DFT results

Q: What does r2SCAN+U give for Mn3Nb2O10 (P42/mnm)?
A: The density is 5.26 g/cm³ and the states at Fermi level is 0.025 per eV per atom.

Q: What does r2SCAN meta-GGA give for calcium yttrium cobalt carbide (CaY₃Co₄C₄) (P-42m)?
A: The shear modulus is 65 GPa and the Young's modulus is 166 GPa.